Simulation summary

When Y adatom on freestanding O-doped divacancy graphene with 4 O atoms substituted at the vacancy edge (in its most strongly bound position) is calculated with r²SCAN+rVV10, the atom–sheet distance, measured from the sheet's mid-plane is 0.22 angstrom, the Bader charge of Y is 2.14 e, the Hirshfeld-partitioned spin magnetization on Y is 0.00 Bohr magnetons, the net magnetic moment (spin) is 0 Bohr magnetons, the d_min(Y–O) is 2.15 angstrom and the d_min(Y–C) is 2.45 angstrom.
When gaseous MoF4Cl2 (name: dichlorotetrafluoromolybdenum) is calculated with ωB97M-V without VV10//ωB97X-D3(BJ), the μ_tot is 0.00 D.